DFT-PBEsol predicts that Sn substituting for Ti at the (131) twin boundary in C54 TiSi2 (1.37 solutes/nm², a < b < c setting) (remark: not checked against measurements) has a segregation energy from the same sort of site in bulk TiSi2 (negative if bound) at the most stable site of -0.50 eV.